DFT results

| Crystal | Space group | System | Theory | Result |
|---|---|---|---|---|
| CaCoO(AsO4) | P212121 | - | r2SCAN+U | electron density of states mass 13 m_e; effective density of conduction states at 300 K 1.1e+21 per cm³; distance to the next conduction band of its spin 0.00 eV; hole mass 3.8 m_e; hole density of states mass 3.6 m_e; effective density of valence states at 300 K 1.7e+20 per cm³ |
| Sc₄Pd₅Au | C2/m | - | r²SCAN | field gradient Vzz (Au) 23.0 ×10²¹ V/m²; field gradient's asymmetry (Au) 0.96; quadrupole coupling size (Au) 304 MHz; highest NQR line (Au) 174 MHz |
| vacancy-ordered double perovskite rubidium hexabromopalladate(IV) | - | holes | HSE06 + SOC | Seebeck coefficient at 600 K (doping 1e+18 per cm³) 744 μV/K; Seebeck coefficient at 600 K (doping 1e+19 per cm³) 546 μV/K; Seebeck coefficient at 600 K (doping 1e+20 per cm³) 350 μV/K; Seebeck coefficient at 600 K (doping 1e+21 per cm³) 171 μV/K |
| Sc₆SiBi₂ | P6̄2m | - | r²SCAN | elastic constant (C33) 113 GPa |
| GaS on BiTeBr | - | - | r2SCAN+rVV10 with HSE06 band edges | electron barrier from the lower sheet into the upper 2.164 eV |
| ScIr₃B₂ | P6/mmm | - | r²SCAN | quadrupole coupling size (Ir) 116 MHz; highest NQR line (Ir) 66.4 MHz; field gradient Vzz (B) 0.10 ×10²¹ V/m²; quadrupole coupling size (B) 0.097 MHz; highest NQR line (B) 0.048 MHz |
| Pd₄PtCu₃ | Pmma | - | r²SCAN | field gradient Vzz (Pt) -2.09 ×10²¹ V/m²; field gradient's asymmetry (Pt) 0.67 |
| Ba₂CoIrGa₆ | R3̄m | 193Ir Mössbauer spectrum | r²SCAN | quadrupole splitting (Ir) -0.44 mm/s; field gradient Vzz (Ir) -2.84 ×10²¹ V/m²; field gradient's asymmetry (Ir) 0.00 |
| sulphotsumoite (Bi₃Te₂S) | - | - | HSE06 + SOC | undoped conductivity over relaxation time (c, 300 K) 0.35 ×10¹⁸ per Ω m s; undoped conductivity over relaxation time (c, 600 K) 0.80 ×10¹⁸ per Ω m s; undoped conductivity over relaxation time (c, 900 K) 1.3 ×10¹⁸ per Ω m s |
| BaAu₂SnSe₄ | I222 | - | r2SCAN+rVV10 | rms displacement along one axis at 298 K (Ba) 0.153 Å; rms displacement along one axis at 298 K (Au) 0.146 Å; rms displacement along one axis at 298 K (Sn) 0.125 Å; rms displacement along one axis at 298 K (Se) 0.137 Å |
| Pd₂MnSn | P4/mmm | - | r2SCAN + SOC | orbital moments (spins along c, Mn) 0.016 μB; orbital moments (spins along a, Mn) 0.011 μB |
| Sc₃Mg₃PdAu₂ | P6̄2m | - | r²SCAN | field gradient Vzz (Au) 13.8 ×10²¹ V/m²; field gradient's asymmetry (Au) 0.00; quadrupole coupling size (Au) 182 MHz; highest NQR line (Au) 91.1 MHz |